Calculated properties

## MgSnFeF₆ [C2], (100) surface, 5.3 Å film
r2SCAN results
maximum atom-resolved spin moment: 3.443 μ_B

## Hf₂ZrTiS₈ [P3m1], neutral V_S defect (site 1 of 8), 36-atom cell
LDA results
maximum atom-resolved spin moment: 0.000 μ_B

## CrZrCN [R3m], (112̄0) surface, 6.3 Å film
HSE12s results
remark: not the ground state
maximum atom-resolved spin moment: 2.545 μ_B

## PuOF [P4/nmm], (100) surface, 7.8 Å film
PBEsol results
maximum atom-resolved spin moment: 4.205 μ_B

## wolframite-type NiMoO₄, Ta_Mo defect, 1 in 4
SOGGA11 results
maximum atom-resolved spin moment: 1.504 μ_B

## AcCuF₆ [R3̄m], (112̄0) surface, 3.6 Å film
r2SCAN results
maximum atom-resolved spin moment: 1.145 μ_B

## Sn₆GeSi₅ [P3m1], neutral V_Sn defect (site 4 of 6), 36-atom cell
LDA results
maximum atom-resolved spin moment: 0.008 μ_B

## SrCaZnPAs [Cmc2₁], neutral Zn_P defect, 30-atom cell
r2SCANh results
remark: doubtful: the result may have an error that comes from the set-up or the analysis
maximum atom-resolved spin moment: 0.153 μ_B

## KH3Cu2S2O10 [C2/m]
HLE16 results
maximum atom-resolved spin moment: 0.527 μ_B

## Ba₂ScTiO₆ [Fm3̄m]
HSE12 results
maximum atom-resolved spin moment: 0.263 μ_B

## MgNi2IrO6 [R3]
r2SCAN results
remark: doubtful
maximum atom-resolved spin moment: 1.370 μ_B

## AgCo₂NiF₈, (010)-oriented slab, about 10 Å thick (on the ordered crystal's own axes)
PBEsol results
remark: not the ground state
maximum atom-resolved spin moment: 2.833 μ_B

## Mn₂CoGe [P4/mmm]
HSE06 results
maximum atom-resolved spin moment: 3.648 μ_B

## CsMnBiCl6 [P312], (11-20) surface, 13.7 Å film
r2SCAN+rVV10 results
maximum atom-resolved spin moment: 4.552 μ_B

## BaVS₃ [C222₁], (110) surface, 17.2 Å film
HSE06 results
maximum atom-resolved spin moment: 1.028 μ_B

## TlFeBr4 [Pnna], (001) surface, 10.1 Å film
HSE06 results
remark: not the ground state
maximum atom-resolved spin moment: 4.004 μ_B